GFN1-xTB (tight binding) gives Al5GaP2As3Sb (space group Cm) a highest zone-center phonon frequency of the computed cell of 406.5 1/cm and an enthalpy of mixing ΔH_mix from the Cm end members Ga6P2As3Sb and Al6P2As3Sb of -20.64 meV/atom.
MACE-MPA-0 (machine-learned potential) gives Cs4Bi2AsCl3 (space group Cm) a highest zone-center phonon frequency of the computed cell of 194.7 1/cm.
SevenNet-l3i5 (machine-learned potential) gives Pb2ZrSnO6 (space group Fm-3m) a highest zone-center phonon frequency of the computed cell of 773.5 1/cm.
PBE gives HfTi2Si3C6 (space group Cm) a highest zone-center phonon frequency of the computed cell of 746.0 1/cm and an enthalpy of mixing ΔH_mix from the R3m end members HfSiC2 and TiSiC2 of -3.957 meV/atom.
revPBE predicts that BaSrTi2O6 (space group R3m) has a highest zone-center phonon frequency of the computed cell of 766.7 1/cm.
PBEsol gives BaSrTiSnO6 (space group I-4) a highest zone-center phonon frequency of the computed cell of 772.8 1/cm.
PBE gives K6SO5 (space group P31m) a highest zone-center phonon frequency of the computed cell of 763.5 1/cm.
PBE predicts that SnSi2O6 (space group C2) has a highest zone-center phonon frequency of the computed cell of 1057 1/cm.
MACE-MPA-0 (machine-learned potential) gives ordered Ba0.5Sr0.5Sb3 (space group P4/mmm) a highest zone-center phonon frequency of the computed cell of 112.9 1/cm.
PET-OMat-S (machine-learned potential) predicts that Hf3NbTi4Si8 (space group Pmm2) has a highest zone-center phonon frequency of the computed cell of 376.0 1/cm.
r2SCAN gives AlIn2GaTe4 (space group I222) a highest zone-center phonon frequency of the computed cell of 206.9 1/cm.
MACE-MPA-0 (machine-learned potential) gives Na3LiC2O6 (space group Cm) a highest zone-center phonon frequency of the computed cell of 1421 1/cm.
MACE-MPA-0 (machine-learned potential) gives K3RbPd6Te8 (space group C2) a highest zone-center phonon frequency of the computed cell of 183.2 1/cm and an enthalpy of mixing ΔH_mix from the Fddd end members Rb2Pd3Te4 and K2Pd3Te4 of 0.814 meV/atom.
PBE predicts that K2HfCl6 (space group Fm-3m) has a highest zone-center phonon frequency of the computed cell of 324.8 1/cm.
rigid-ion Morse (force field) predicts that Zr2SnGeO8 (space group I-42m) has a highest zone-center phonon frequency of the computed cell of 884.2 1/cm.
PBE gives SrSn2Pb (space group P4/mmm) a highest zone-center phonon frequency of the computed cell of 134.4 1/cm.
PBE gives a 2D sheet of ordered GeSe0.25S0.75 a highest zone-center phonon frequency of the computed cell of 321.1 1/cm and an alloy formation energy referenced to the corresponding GeSe and GeS sheets of 4.703 meV/atom.
r2SCAN predicts that ordered Cd0.75Zn0.25S (space group P-43m) has a highest zone-center phonon frequency of the computed cell of 300.5 1/cm.
Stillinger-Weber (force field) predicts that a 2D sheet of ordered Mo0.75W0.25Te2 has a highest zone-center phonon frequency of the computed cell of 323.8 1/cm.
LDA gives ordered Sc0.75Al0.25N (space group Pm-3m) a highest zone-center phonon frequency of the computed cell of 572.4 1/cm and an enthalpy of mixing ΔH_mix from the Fm-3m end members ScN and AlN of 129.1 meV/atom.
PBEsol predicts that Ca3As2O8 (space group R-3m) has a highest zone-center phonon frequency of the computed cell of 894.7 1/cm.
MACE-MPA-0 (machine-learned potential) predicts that YAl3P4 (space group Cm) has a highest zone-center phonon frequency of the computed cell of 391.7 1/cm.
MACE-MPA-0 (machine-learned potential) gives Y4S3O3 (space group Pnc2) a highest zone-center phonon frequency of the computed cell of 513.3 1/cm and an enthalpy of mixing ΔH_mix from the Pbcn end members Y2O3 and Y2S3 of 134.0 meV/atom.
r2SCAN gives InAl2GaPAs3 (space group Pm) a highest zone-center phonon frequency of the computed cell of 404.0 1/cm and an enthalpy of mixing ΔH_mix from the Pm end members InGa3PAs3 and InAl3PAs3 of 0.334 meV/atom.
PBE gives Cs2PdBr4 (space group P4/mmm) a highest zone-center phonon frequency of the computed cell of 233.5 1/cm.
PBEsol predicts that SnO2 (space group P3_221) has a highest zone-center phonon frequency of the computed cell of 751.6 1/cm.
PET-OMAD-S (machine-learned potential) gives ordered AlP0.25Sb0.75 (space group Pmm2) a highest zone-center phonon frequency of the computed cell of 390.5 1/cm.
MACE-MPA-0 (machine-learned potential) gives zinc-blende ScN a highest zone-center phonon frequency of the computed cell of 580.5 1/cm.
MACE-MPA-0 (machine-learned potential) gives Mg2CuZnO4 (space group Pmmm) a highest zone-center phonon frequency of the computed cell of 465.6 1/cm.
MACE-MPA-0 (machine-learned potential) predicts that Sr4Hf2ZrSnO12 (space group P2/m) has a highest zone-center phonon frequency of the computed cell of 762.5 1/cm and an enthalpy of mixing ΔH_mix from the Pmna end members Sr2HfZrO6 and Sr2HfSnO6 of -3.814 meV/atom.
PET-MAD-S 1.6+D3(BJ) (machine-learned potential) predicts that ordered ZnTe0.5S0.5 (space group P-4m2) has a highest zone-center phonon frequency of the computed cell of 279.3 1/cm and an enthalpy of mixing ΔH_mix from the F-43m end members ZnTe and ZnS of 64.21 meV/atom.
r2SCAN predicts that LuYO3 (space group Cm) has a highest zone-center phonon frequency of the computed cell of 633.8 1/cm.